DFT results

Within ωB97M-V//r2SCAN+rVV10, H2O adsorbed on a full inhibitor layer of 3-hexyne (bound by hexyne + H* → C6H11*; 2.7 per nm²) on amorphous TiO2 with 4.1 OH per nm² (1.46 nm² cell) (remark: r2SCAN+rVV10 missed its lab check on layers' densities and losses; one patch of a glass that a learned potential made) is found to have a ΔE_ads for the molecularly adsorbed state (negative = stable) of -0.84 eV.

Within HSE06-D3(BJ)//r2SCAN+rVV10, MoOCl4 adsorbed on a full inhibitor layer of bis(dimethylamino)dimethylsilane (bound by SiMe2(NMe2)2 + H* → SiC4H12N* + C2H7N; 1.8 per nm²), less one molecule per cell, on amorphous Al2O3 with 7.2 OH per nm² (1.11 nm² cell) (remark: not checked against measurements; one patch of a glass that a learned potential made; the slab has a lower form) is found to have a ΔE_ads for the molecularly adsorbed state (negative = stable) of -1.31 eV.

Dichlorobis(cyclopentadienyl)hafnium adsorbed on a full inhibitor layer of bis(dimethylamino)dimethylsilane (bound by SiMe2(NMe2)2 + H* → SiC4H12N* + C2H7N; 2.1 per nm²), less one molecule per cell, on amorphous SiO2 with 4.1 OH per nm² (1.45 nm² cell) was studied in optB88-vdW//r2SCAN+rVV10 (remark: not checked against measurements; one patch of a glass that a learned potential made; the reference layer relaxed to a lower form; the slab has a lower form), where its ΔE_ads for the molecularly adsorbed state (negative = stable) equals -1.12 eV.

Within rev-vdW-DF2//r2SCAN+rVV10, (dimethylamino)dimethyl(3,3,3-trifluoropropyl)silane adsorbed on clean Cu(111) surface (slab cell with a surface area of 0.88 nm²) (remark: this method missed its lab check on desorption; crowded by its periodic images) is found to have a ΔE_ads for the molecularly adsorbed state (negative = stable) of -0.79 eV.

Tetrakis(dimethylamido)zirconium adsorbed on a full inhibitor layer of aniline (bound by aniline → C6H6N* + ½ H2; 4.5 per nm²), less one molecule per cell, on bare TiN(100) (1.78 nm² cell) was studied in optB88-vdW//r2SCAN+rVV10 (remark: not checked against measurements), where its ΔE_ads for the molecularly adsorbed state (negative = stable) equals -0.99 eV.

Methoxo(methyl)bis(methylcyclopentadienyl)hafnium adsorbed on a full inhibitor layer of butanethiol (bound by BuSH + OH* → C4H9S* + H2O; 3.3 per nm²), less one molecule per cell, on a-HfO2 with an OH site density of 6.7 sites/nm² (slab cell with a surface area of 1.19 nm²) was studied in r2SCAN+rVV10 (remark: not checked against measurements; one patch of a glass that a learned potential made), where its ΔE_ads for the molecularly adsorbed state (negative = stable) equals -0.91 eV.

Within r2SCAN+rVV10, TiCl4 adsorbed on a full inhibitor layer of acetic acid (bound by AcOH → C2H3O2* + ½ H2; 7.6 per nm²) on bare Ru(0001) (1.57 nm² cell) (remark: not checked against measurements; the adsorbed precursor is ionized, so this holds only at about one per cell) is found to have a ΔE_ads for the molecularly adsorbed state (negative = stable) of -0.71 eV.

Within r2SCAN+rVV10, H2O adsorbed on a full inhibitor layer of methoxytrimethylsilane (bound by SiMe3(OMe) → SiC4H11O* + ½ H2; 2.7 per nm²) on clean W(110) surface (slab cell with a surface area of 1.48 nm²) (remark: this method missed its lab check on layers' densities and losses; some of the layer's molecules broke further as it was packed) is found to have a ΔE_ads for the molecularly adsorbed state (negative = stable) of -0.50 eV.

Within HSE06-D3(BJ)//r2SCAN+rVV10, MoO2Cl2 adsorbed on a full inhibitor layer of butanethiol (bound by BuSH + OH* → C4H9S* + H2O; 4.1 per nm²), less one molecule per cell, on a-WO3 with 4.1 OH/nm² (W native oxide model) (slab cell with a surface area of 1.46 nm²) (remark: not checked against measurements; includes a rearrangement of the surface; one patch of a glass that a learned potential made) is found to have a ΔE_ads for the molecularly adsorbed state (negative = stable) of -1.04 eV.

Within ωB97M-V//r2SCAN+rVV10, aniline adsorbed on GaN(0001) with a mixed 3:1 OH:H2O termination, one group on every top Ga atom (slab cell with a surface area of 1.05 nm²) (remark: not checked against measurements; the polar slab has an unscreened field; the slab has a lower form) is found to have a ΔE_ads for the molecularly adsorbed state (negative = stable) of -0.72 eV.

(dimethylamino)trimethylsilane adsorbed on NH2/NH-terminated amorphous Si3N4 (4.3 NH2/nm², 4.3 NH/nm²) (slab cell with a surface area of 1.16 nm²) was studied in rev-vdW-DF2//r2SCAN+rVV10 (remark: not checked against measurements; one patch of a glass that a learned potential made; the slab has a lower form), where its ΔE_ads for the molecularly adsorbed state (negative = stable) equals -0.63 eV.

Tetrakis(dimethylamido)hafnium adsorbed on a full inhibitor layer of trimethoxy(propyl)silane (bound by Si(nPr)(OMe)3 → SiC5H13O2* + CH3O*; 1.3 per nm²) on clean C54-TiSi2(001) surface (slab cell with a surface area of 1.57 nm²) was studied in rev-vdW-DF2//r2SCAN+rVV10 (remark: not checked against measurements; the slab has a lower form), where its ΔE_ads for the molecularly adsorbed state (negative = stable) equals -0.67 eV.